Calculated properties

crystal, space group, case, method, energy relative to the unstrained structure [meV atom⁻¹], shear stress [GPa]
stannite Cu2ZnGeS4, I-42m, +3% shear strain between [001] and [100], PET-MAD-S 1.6 (machine-learned potential), 2.141, 1.317